DFT results

| Formula | Symmetry | Functional | Remark | Bulk modulus divided by modulus of rigidity | Speed of sound (longitudinal) [km/s] | S-wave velocity V$_S$ [km/s] | Average sound velocity [km/s] | Debye temperature θ$_D$ [K] | Lower limit of lattice thermal conductivity [W/m-K] |
|---|---|---|---|---|---|---|---|---|---|
| AuLa$_2$Ni | Pmc2$_1$ | r²SCAN | metallic, and in good metals electrons carry most of the heat | 4.82 | 3.13 | 1.26 | 1.43 | 145 | 0.36 |